First-principles data

Q: What does r2SCAN+U give for In2UBr2Cl4 (C2/m, #12)?
A: The volume is 34.9 Å³/atom.

Task: estimate the r2SCAN+rVV10 result for Tl5Cd2Cl12 (C2/m, #12).
Answer: states at Fermi level with spin-orbit coupling 0.36 per eV per atom

Q: What does r2SCAN give for Ba2Mn3Bi2O2 (I4/mmm, #139)?
A: The quadrupole coupling size (Bi) is 78.9 MHz, the highest NQR line (Bi) is 13.1 MHz, the field gradient Vzz (O) is 4.39 ×10²¹ V/m², the field gradient's asymmetry (O) is 0.58, the quadrupole coupling size (O) is 2.72 MHz and the highest NQR line (O) is 0.770 MHz.

Q: What does r2SCAN give for Y4NiAl (F-43m, #216)?
A: The wavelength (dip in reflectance) is 670 nm and the reflectance (dip in reflectance) is 52 %.

Q: What does r2SCAN+rVV10 give for Ca2GeSe4 (Pnma)?
A: The shear modulus is 15.6 GPa, the Young's modulus is 41.2 GPa, the Poisson ratio is 0.32, the density is 3.89 g/cm³, the hydrostatic bulk modulus is 37.9 GPa and the universal anisotropy index is 0.44.

Task: estimate the r2SCAN result for Y5Rh2Au2 (Cmce).
Answer: colour CIELAB (L*) 78, colour CIELAB (a*) 2, colour CIELAB (b*) 3 and colour CIELAB (C*) 4

Task: estimate the r2SCAN+U result for Mg30ZnCoO32 (P4/mmm, #123).
Answer: calculated band gap 3.35 eV

Task: estimate the r2SCAN result for TiPdCuSn (F-43m, #216).
Answer: mean Bader basin volume (Ti) 10.7 Å³, mean Bader basin volume (Pd) 19.3 Å³, mean Bader basin volume (Cu) 14.6 Å³ and mean Bader basin volume (Sn) 18.8 Å³

Task: estimate the r2SCAN result for La2NiIr3 (R-3m, #166).
Answer: interband ε2 (3 eV) 16 and interband ε2 (5 eV) 10

Q: What does r2SCAN give for CaPd2Sb2 (I4/mmm, #139)?
A: The plasma frequency is 5.15 eV, the rms Fermi velocity is 8.15 ×10⁵ m/s, the resistivity times mean free path is 15.4 ×10⁻¹⁶ Ω m², the lowest plasma frequency is 4.59 eV, the highest plasma frequency is 6.12 eV and the resistivity times mean free path along best axis is 11.4 ×10⁻¹⁶ Ω m².

Task: estimate the r2SCAN result for Zr2TaNi (P4/mmm, #123).
Answer: interband ε2 (3 eV) 13 and interband ε2 (5 eV) 10

Q: What does r2SCAN give for Sc2Pd2BiSb (Pm, #6)?
A: The electron mass (at 10° from [10−1]) is 0.74 m_e and the electron mass (across that direction) is 0.70 m_e.

Task: estimate the r2SCAN+rVV10 result for PrSmBr5 (P2_1/m, #11) (remark: 4f levels left out).
Answer: energy above hull 0.0 meV/atom, density 5.40 g/cm³ and net moment without 4f moments 0.00 μB per formula unit

Q: What does r2SCAN+U give for Ba4FeTa10O30 (Imm2)?
A: The electron effective mass is 0.62 m_e.

Q: What does r2SCAN give for TaSn (P213)?
A: The nearest neighbours (Ta–Sn) is 2.75 Å.

Q: What does r2SCAN+rVV10 give for BaAl2SnS6 (C2/c)?
A: The nearest neighbours (Al–S) is 2.21 Å, the nearest neighbours (Sn–S) is 2.51 Å and the nearest neighbours (Ba–S) is 3.15 Å.

Q: What does r2SCAN give for Y3ScSb2 (Ibam, #72)?
A: The magnon bandwidth is 142 meV.

Q: What does r2SCAN give for TaRu2Zn (P4/mmm, #123)?
A: The quadrupole coupling size (Ru) is 73.1 MHz, the highest NQR line (Ru) is 21.9 MHz, the field gradient Vzz (Zn) is -0.23 ×10²¹ V/m², the field gradient's asymmetry (Zn) is 0.00, the quadrupole coupling size (Zn) is 0.692 MHz and the highest NQR line (Zn) is 0.208 MHz.

Q: What does HSE06 give for Ca5MnSe6 (C2/m, #12)?
A: The calculated least direct gap is 3.20 eV.

Q: What does r2SCAN give for LaCo2Ge (P6_3/mmc, #194)?
A: The colour CIELAB (L*) is 77, the colour CIELAB (a*) is 2, the colour CIELAB (b*) is 7 and the colour CIELAB (C*) is 8.

Q: What does r2SCAN+rVV10 give for Ba3OTe2 (Pnma, #62)?
A: The electron effective mass is 0.48 m_e.

Task: estimate the r2SCAN+rVV10 result for LiBrO3 (P2_1, #4).
Answer: electron effective mass 5.40 m_e

Q: What does r2SCAN with spin–orbit coupling give for La2FeIr4P3 (P-4m2)?
A: The magnetic anisotropy constant is 3.00 MJ/m³ and the magnetic anisotropy energy is 3.2 meV per magnetic atom.

Q: What does r2SCAN give for BaTl4 (C2/m, #12) (remark: metallic, and in good metals electrons carry most of the heat)?
A: The bulk over shear modulus is 2.84, the longitudinal sound speed is 2.17 km/s, the transverse sound speed is 1.06 km/s, the mean sound speed is 1.19 km/s, the Debye temperature is 111 K and the minimum lattice thermal conductivity is 0.24 W/(m K).